Calculated properties

Task: estimate the r²SCAN result for monoclinic PaYCa2N4 in #10.
Answer: electron m* at 3° relative to [101] 0.38 mₑ, me* along b 0.45 mₑ and electron m* at 3° relative to [10−1] 1.8 mₑ

Task: estimate the r²SCAN+rVV10 result for triclinic InI2Br in #1.
Answer: effective electron mass at 18° to the a direction 0.76 mₑ, electron m* at 16° relative to [01−1] 1.4 mₑ and electron m* at 9° relative to [111] 2.2 mₑ

Task: estimate the r²SCAN+rVV10 result for monoclinic Nb4Li2O11 in #12.
Answer: me* along b 0.70 mₑ and electron effective mass at 18° from c* 1.9 mₑ

Q: What does r²SCAN+rVV10 give for tetragonal TlAu2P in #122?
A: The me* in the ab plane is 0.46 mₑ and the electron effective mass along c is 0.11 mₑ.

Task: estimate the r²SCAN+rVV10 result for monoclinic AlBa2NaP3 in #12.
Answer: electron effective mass along a 0.29 mₑ, me* along b 0.53 mₑ and out-of-plane (⊥ ab) electron effective mass m* 7.0 mₑ

Task: estimate the r²SCAN+U result for InGeWO6 in P42nm.
Answer: me* in the ab plane 1.5 mₑ and electron effective mass along c 15 mₑ

Q: What does r²SCAN+U+rVV10 give for monoclinic MnSrNa2Br8 in #10?
A: The electron m* at 13° relative to [101] is 2.0 mₑ, the electron m* at 5° relative to [10−1] is 10 mₑ and the me* along b is 35 mₑ.

Q: What does r²SCAN+U give for trigonal CoSb2O6 (cobalt(II) antimonate) in #162?
A: The me* in the ab plane is 0.29 mₑ and the electron effective mass along c is 0.35 mₑ.

Task: estimate the r²SCAN+rVV10 result for Ba3Sn2P4 in C2/c.
Answer: me* along b 0.12 mₑ, electron effective mass along a direction 8° from [001] 0.31 mₑ and electron effective mass at 8° from the normal to the bc plane 1.1 mₑ

Task: estimate the r²SCAN+rVV10 result for orthorhombic NiO4F2 in #29.
Answer: electron effective mass along c 10 mₑ

Task: estimate the r²SCAN result for monoclinic HoP5 (holmium pentaphosphide) in #11.
Answer: electron effective mass at 14° from the normal to the bc plane 0.34 mₑ, electron effective mass along a direction 14° from [001] 0.44 mₑ and me* along b 1.0 mₑ

Q: What does r²SCAN give for NdPS in Pnma?
A: The me* along b is 0.29 mₑ, the electron effective mass along a is 0.31 mₑ and the electron effective mass along c is 0.40 mₑ.

Q: What does r²SCAN give for trigonal NaRbTeF6 in #149?
A: The me* in the ab plane is 1.6 mₑ and the electron effective mass along c is 1.6 mₑ.

Q: What does r²SCAN give for rhombohedral Sc2S3 (discandium trisulfide) in #148?
A: The me* in the ab plane is 1.0 mₑ and the electron effective mass along c is 2.5 mₑ.

Task: estimate the r²SCAN result for orthorhombic TaCu3Te2S2 in #35.
Answer: electron effective mass along a 0.59 mₑ, me* along b 1.3 mₑ and electron effective mass along c 2.3 mₑ

Task: estimate the r²SCAN+U result for Ruddlesden-Popper dicalcium manganate in #142.
Answer: me* in the ab plane 0.31 mₑ

Task: estimate the r²SCAN result for orthorhombic PaCdLiS4 in #74.
Answer: me* along b 3.2 mₑ and electron effective mass along a 15 mₑ

Q: What does r²SCAN give for orthorhombic Hf4CaN6 in #63?
A: The electron effective mass along a is 0.36 mₑ, the me* along b is 0.92 mₑ and the electron effective mass along c is 1.9 mₑ.

Q: What does r²SCAN+rVV10 give for ErHBrCl in P-3m1?
A: The me* in the ab plane is 1.4 mₑ and the electron effective mass along c is 1.3 mₑ.

Q: What does r²SCAN+rVV10 give for rhombohedral PbGe2I6 in #166?
A: The me* in the ab plane is 0.26 mₑ and the electron effective mass along c is 28 mₑ.

Q: What does r²SCAN give for orthorhombic SnHfO4 in #65?
A: The electron effective mass along c is 0.35 mₑ, the electron effective mass along a is 0.35 mₑ and the me* along b is 0.42 mₑ.

Q: What does r²SCAN+U+rVV10 give for monoclinic Co2SbBr8 in #12?
A: The effective electron mass at 5° to the a direction is 3.2 mₑ, the me* along b is 5.7 mₑ and the electron effective mass at 5° from c* is 16 mₑ.

Q: What does r²SCAN+rVV10 give for triclinic C8H20BiCuI5N in #2?
A: The electron effective mass at 18° from the normal to the bc plane is 1.3 mₑ, the electron m* at 17° relative to [11−1] is 3.9 mₑ and the electron m* at 23° relative to [011] is 8.6 mₑ.

Task: estimate the r²SCAN+rVV10 result for monoclinic AuRbS3 in #15.
Answer: electron m* at 3° relative to [101] 0.49 mₑ, me* along b 0.99 mₑ and electron m* at 11° relative to [10−1] 1.2 mₑ

Q: What does r²SCAN+rVV10 give for 12R-PbI2 in R-3m?
A: The me* in the ab plane is 0.28 mₑ and the electron effective mass along c is 2.2 mₑ.

Q: What does r²SCAN+rVV10 give for monoclinic AmKSiS4 in #4?
A: The conduction-band effective mass along the [101] axis is 8.5 mₑ, the me* along b is 11 mₑ and the electron m* at 14° relative to [10−1] is 14 mₑ.

Q: What does r²SCAN+rVV10 give for monoclinic C6H18Cl4P2Si in #14?
A: The me* along b is 1.1 mₑ and the electron m* at 17° relative to [101] is 14 mₑ.

Task: estimate the r²SCAN+rVV10 result for Cs4AgI2Cl in P2/m.
Answer: electron m* at 3° relative to [101] 0.50 mₑ, me* along b 0.55 mₑ and electron m* at 3° relative to [10−1] 3.5 mₑ

Q: What does r²SCAN give for monoclinic Er2DyNa3S6 in #12?
A: The electron effective mass along a is 0.48 mₑ, the me* along b is 0.48 mₑ and the out-of-plane (⊥ ab) electron effective mass m* is 0.72 mₑ.

Q: What does r²SCAN+U give for monoclinic MoTi2Sr3O9 in #12?
A: The me* along b is 0.42 mₑ and the electron m* at 20° relative to [101] is 0.45 mₑ.

Task: estimate the r²SCAN result for monoclinic ScBiNa2S4 in #10.
Answer: me* along b 0.48 mₑ, conduction-band effective mass along the [101] axis 1.4 mₑ and electron m* at 3° relative to [10−1] 16 mₑ

Q: What does r²SCAN give for trigonal CdY6Si2S14 in #143?
A: The me* in the ab plane is 1.1 mₑ and the electron effective mass along c is 0.66 mₑ.